Simulation summary

r2SCAN run on Hf3GaC2 (P63/mmc) finished: shear modulus = 125 GPa, Young's modulus = 301 GPa
r2SCAN run on Ti2ZnBi (I4/mmm) finished: shear modulus = 17 GPa, Young's modulus = 46 GPa
r2SCAN run on Hf5Si4 (Pnma) finished: shear modulus = 92 GPa, Young's modulus = 229 GPa
LDA run on Zr3Ir4Si4 (Immm) finished: shear modulus = 112 GPa, Young's modulus = 289 GPa
PBEsol run on ThSb3N (P4/nmm) finished: shear modulus = 32 GPa, Young's modulus = 84 GPa
r2SCAN run on MgSi2O5 (C2/c) finished: shear modulus = 61 GPa, Young's modulus = 153 GPa
r2SCAN run on RuIr3Zn12 (P-6m2) finished: shear modulus = 50 GPa, Young's modulus = 135 GPa
r2SCAN run on TlSrO2 (R-3m) finished: shear modulus = 32 GPa, Young's modulus = 87 GPa